Simulation summary

rearranged form of bare C54-TiSi2(001), after adsorbing 5.1 H per nm², removal of one surface atom as Ti(g), surface area of 1.57 nm² per cell by r2SCAN+rVV10 (remark: not checked against measurements; an upper bound) -> energy required for removal at the least strongly held site found, any ligands being taken from the surface 6.50 eV